First-principles data

Task: estimate the DD-PBE0 on HSE06 geometries result for a substitutional yttrium impurity at the aluminum site neighboring a substitutional zirconium impurity at the aluminum site in alpha-Al2O3 (charge 0, spin 1/2, about C3 symmetry, nucleus: O with 3 Al at 1.81 to 1.96 Å and 1 Y at 2.08 Å, 4.07 Å from the atom with the most spin, mean of 3 alike).
Answer: isotropic hyperfine interaction with the oxygen-17 nucleus -1.48 MHz, axial component of the ¹⁷O hyperfine tensor, (A∥ − A_iso)/2 -0.62 MHz, ¹⁷O quadrupolar coupling constant CQ 3.32 MHz and N↑ − N↓ in the atom's Voronoi cell 0.004 electrons

Q: What does r²SCAN on HSE06 geometries give for a substitutional germanium impurity at the zirconium site neighboring a substitutional yttrium impurity at the zirconium site in baddeleyite (ZrO2) (charge 0, spin 1/2, about C1 symmetry, nucleus: O with 3 Zr at 2.05 to 2.17 Å, 2.74 Å from the atom with the most spin) (remark: a lower, rearranged state exists; in a test radical the isotropic part was over 25% off the all-electron value)?
A: The isotropic hyperfine interaction with the oxygen-17 nucleus is -4.02 MHz and the axial component of the ¹⁷O hyperfine tensor, (A∥ − A_iso)/2 is -4.05 MHz.

Q: What does DD-PBE0 on HSE06 geometries give for a substitutional sulfur impurity at the oxygen site neighboring a substitutional sulfur impurity at the oxygen site in alpha-quartz SiO2 [No. 154] (charge +1, spin 1/2, about C2 symmetry, nucleus: O with 2 Si at 1.59 to 1.63 Å, 3.17 Å from the atom with the most spin, mean of 2 alike)?
A: The isotropic hyperfine interaction with the oxygen-17 nucleus is -0.72 MHz, the axial component of the ¹⁷O hyperfine tensor, (A∥ − A_iso)/2 is -0.81 MHz, the ¹⁷O quadrupolar coupling constant CQ is -5.51 MHz and the N↑ − N↓ in the atom's Voronoi cell is 0.004 electrons.

Q: What does PBEsol on HSE06 geometries give for Ta on Hf's site next to Y on Hf's site in monoclinic HfO2 [P21/c] (charge -1, spin 1/2, about C1 symmetry, nucleus: O with 3 Hf at 2.11 to 2.28 Å and 1 Ta at 2.21 Å, 2.21 Å from the atom with the most spin)?
A: The isotropic hyperfine interaction with the oxygen-17 nucleus is 0.98 MHz, the axial component of the ¹⁷O hyperfine tensor, (A∥ − A_iso)/2 is -3.89 MHz and the N↑ − N↓ in the atom's Voronoi cell is 0.043 electrons.

Q: What does HSE06 hybrid DFT give for a substitutional lithium impurity at the magnesium site neighboring a magnesium monovacancy in magnesium oxide (MgO) (charge -1, spin 1, about C2v symmetry, nucleus: O with 4 Mg at 2.10 to 2.20 Å and 1 Li at 2.22 Å, with the most spin, mean of 2 alike)?
A: The isotropic hyperfine interaction with the oxygen-17 nucleus is -23.1 MHz, the axial component of the ¹⁷O hyperfine tensor, (A∥ − A_iso)/2 is -60.2 MHz, the ¹⁷O quadrupolar coupling constant CQ is -15.5 MHz, the electric field gradient asymmetry parameter is 0.05, the N↑ − N↓ in the atom's Voronoi cell is 0.819 electrons and the site-projected net spin of s character (PAW sphere) is 0.012 electrons.

Q: What does HSE06 hybrid DFT give for a substitutional calcium impurity at the gallium site neighboring a substitutional chlorine impurity at the oxygen site in β-Ga2O3 [No. 12] (charge +2, spin 1, on the Ga site with 4 O at a mean 1.84 Å and the O site with 3 Ga at a mean 1.91 Å, about C1 symmetry, nucleus: O with 2 Ga at 1.85 to 1.90 Å and 1 Ca at 2.15 Å, 3.83 Å from the atom with the most spin)?
A: The isotropic hyperfine interaction with the oxygen-17 nucleus is -41.5 MHz, the axial component of the ¹⁷O hyperfine tensor, (A∥ − A_iso)/2 is -35.6 MHz, the ¹⁷O quadrupolar coupling constant CQ is 7.96 MHz, the electric field gradient asymmetry parameter is 0.78, the N↑ − N↓ in the atom's Voronoi cell is 0.436 electrons and the site-projected net spin of s character (PAW sphere) is 0.013 electrons.

Task: estimate the DD-PBE0 on HSE06 geometries result for a substitutional yttrium impurity at the hafnium site neighboring a hydrogen interstitial defect in ordered Hf0.5Zr0.5O2 [No. 7] (polar orthorhombic phase, Hf and Zr in alternate (001) planes, charge +1, spin 1/2, about C1 symmetry, nucleus: O with 2 Zr at 2.11 to 2.16 Å, 1 O at 2.34 Å and 1 Y at 2.38 Å, with the most spin).
Answer: isotropic hyperfine interaction with the oxygen-17 nucleus -46.3 MHz, axial component of the ¹⁷O hyperfine tensor, (A∥ − A_iso)/2 -91.8 MHz, ¹⁷O quadrupolar coupling constant CQ -9.94 MHz and N↑ − N↓ in the atom's Voronoi cell 0.590 electrons

Task: estimate the HSE06 hybrid DFT result for a substitutional iridium impurity at the zinc site in zinc oxide (ZnO) (charge +2, spin 1/2, about Cs symmetry, nucleus: O with 4 Zn at 1.94 to 1.98 Å, 5.05 Å from the atom with the most spin, mean of 2 alike) (remark: sensitive to the k-mesh; rough, as it's sensitive to the k-mesh).
Answer: isotropic hyperfine interaction with the oxygen-17 nucleus -2.72 MHz and axial component of the ¹⁷O hyperfine tensor, (A∥ − A_iso)/2 -0.88 MHz

Q: What does HSE06 hybrid DFT give for Sb on La's site in hexagonal La2O3 [P-3m1] (charge +1, spin 1/2, about C3v symmetry, nucleus: O with 5 La at 2.44 to 2.82 Å, 3.21 Å from the atom with the most spin, mean of 3 alike) (remark: this charge is never the stable one)?
A: The isotropic hyperfine interaction with the oxygen-17 nucleus is -7.73 MHz, the axial component of the ¹⁷O hyperfine tensor, (A∥ − A_iso)/2 is -3.94 MHz, the ¹⁷O quadrupolar coupling constant CQ is 0.92 MHz, the electric field gradient asymmetry parameter is 0.04, the N↑ − N↓ in the atom's Voronoi cell is 0.029 electrons and the site-projected net spin of s character (PAW sphere) is 0.001 electrons.

Task: estimate the HSE06 hybrid DFT result for a substitutional vanadium impurity at the hafnium site in hafnon (HfSiO4) (charge -2, spin 3/2, about C2v symmetry, nucleus: O with 1 Si at 1.60 Å, 1 Hf at 2.16 Å and 1 V at 2.22 Å, 2.22 Å from the atom with the most spin, mean of 2 alike).
Answer: isotropic hyperfine interaction with the oxygen-17 nucleus -5.79 MHz, axial component of the ¹⁷O hyperfine tensor, (A∥ − A_iso)/2 -0.60 MHz, ¹⁷O quadrupolar coupling constant CQ -2.78 MHz, electric field gradient asymmetry parameter 0.78, N↑ − N↓ in the atom's Voronoi cell 0.028 electrons and site-projected net spin of s character (PAW sphere) 0.002 electrons

Q: What does r²SCAN on HSE06 geometries give for a substitutional scandium impurity at the germanium site in rutile GeO2 [No. 136] (charge 0, spin 1/2, about Cs symmetry, nucleus: O with 2 Ge at 1.82 to 1.84 Å and 1 Sc at 2.02 Å, 2.86 Å from the atom with the most spin, mean of 2 alike) (remark: in a test radical the isotropic part was over 25% off the all-electron value)?
A: The isotropic hyperfine interaction with the oxygen-17 nucleus is -3.73 MHz and the axial component of the ¹⁷O hyperfine tensor, (A∥ − A_iso)/2 is -4.41 MHz.